Computed values

Within r2SCAN+rVV10, Rb2Pt (P63/mmc) is found to have a volume of 32.2 Å³ per atom.